1. RuO₅P (C2/c): r²SCAN current spin polarization along the optimal direction 0.0 %, largest altermagnetic splitting between spin-up and spin-down bands 0.00 eV, average AM spin splitting 0.000 eV, energy by which the lowest altermagnetic ordering is favored over its best non-AM competitor -30.8 meV per magnetic atom
2. ReTlCl₆ (C2/c): r2SCAN+rVV10 current spin polarization along the optimal direction 0.0 %, largest altermagnetic splitting between spin-up and spin-down bands 0.00 eV, average AM spin splitting 0.000 eV, energy by which the lowest altermagnetic ordering is favored over its best non-AM competitor -9.5 meV per magnetic atom